Calculated properties

We ran EAM (force field) on Mo2TaTi (P4mm, #99) and found that its shear modulus (Hill average) is 85.18 GPa, its Young's modulus (Hill average) is 223.6 GPa, its elastic constant C11 is 292.9 GPa, its elastic constant C12 is 155.4 GPa, its elastic constant C13 is 154.3 GPa and its elastic constant C33 is 276.6 GPa.
We ran PET-OMat-S (machine-learned potential) on CaNiAgGe (P4/nmm) and found that its shear modulus (Hill average) is 14.55 GPa, its Young's modulus (Hill average) is 40.01 GPa, its elastic constant C11 is 84.06 GPa, its elastic constant C12 is 32.12 GPa, its elastic constant C13 is 44.28 GPa and its elastic constant C33 is 69.35 GPa.